[r2SCAN+rVV10] low-cristobalite SiO₂(101) with 4.9 single silanol groups per square nanometre, reaction O-Y(MeCp)2* + O3 → O-Y(MeCp)(MeCpO3)* (oxidant's insertion; following O-H* + Y(MeCp)3 → O-Y(MeCp)2* + MeCpH; the grafted Y is bonded to one O and one OH of the surface), lateral cell area of 1.63 nm²: shorter of the two new C-O bond distances in the product = 1.45 Å, interatomic distance of the longer of the two new C-O bonds after the reaction = 1.47 Å
[r2SCAN+rVV10//rev-vdW-DF2] reaction Hf(NH3)Cp2* → HfCp2* + NH3* on Hf/N-terminated HfN(100) (remark: the same calculation in rev-vdW-DF2 missed its lab check; the saddle has no imaginary mode on a rigid slab): transition-state energy relative to the adsorbed reactant = 0.21 eV
[r2SCAN-D4//ωB97X-D3(BJ)] reactant complex of the gas-phase abstraction Ru(PhEt)(chd) + F → Ru(cyclo[C(CH2CH2)CHCHCHCHCH])(chd) + HF, doublet; PhEt: ethylbenzene, chd: 1,3-cyclohexadiene (remark: not checked against measurements): ΔH(298 K) relative to separated reactants = -258.8 kJ mol⁻¹
[optB88-vdW//rev-vdW-DF2] surface reaction SiH₃SiH₂SiH₂_ads → SiH₃SiH₂_ads + SiH₂_ads at the Si/Ti-terminated (0001) surface of Ti₅Si₃ (remark: the same calculation in rev-vdW-DF2 missed its lab check; the program warned about an electronic state; an adsorbate has partly split; only an estimate, as no saddle converged): transition-state energy relative to the adsorbed reactant = 0.86 eV
[HSE06 ΔSCF on r2SCAN geometries] amorphous In-Zn-O with In:Zn = 1:1, O atom (neighbours In at 2.06 Å (which has 5 O), In at 2.08 Å (5 O), In at 2.17 Å (4 O); 2.54 Å from the defect) at interstitial H (charge -1; as H on metal; nearest metals In at 1.9 Å, Zn at 2.0 Å, In at 2.2 Å, In at 3.0 Å and In at 3.4 Å) (remark: not checked against measurements; a learned potential made the glass; usually not the lowest form at this charge; includes a lasting rearrangement of the glass; without the cell's charged background, about 0.2 eV higher per unit of positive charge): O 1s XPS binding energy shift vs. the mean over O atoms in the defect-free film = -0.33 eV
[r2SCAN+rVV10] amorphous HfO₂ surface carrying 6.7 × 10¹⁴ OH/cm², gain peak (mostly the O-H stretch of hydrogen-bonded OH bonded to two Hf) in the infrared difference spectrum (after less before, reacting groups only, field normal to the surface, 20 cm-1 line width) of the step O-H* + O-HfCl3* → (O)2HfCl2* + HCl (earlier: HfCl4 binds at O-H and loses Cl as HCl), A_cell = 1.2 nm² (remark: not checked against measurements; one small patch, and a learned potential made the glass; the product may have lower forms): integrated absorption intensity A gained per cell, as for one IR line of equal height = 33 km/mol
[r2SCAN] GaSb in F-43m, in shear on (110) along [1-10], other stresses relaxed: interatomic distance of the most elongated Ga-Sb neighbor pair at 38.5% applied shear strain = 2.709 Å
[r2SCAN-D4//ωB97X-D3(BJ)] gas-phase ion-pair formation e⁻ + SeCl(NMe2) → SeCl⁻ + NMe2⁺ (rearranged) + e⁻ (remark: not checked against measurements): thermochemical threshold at 0 K = 5.84 eV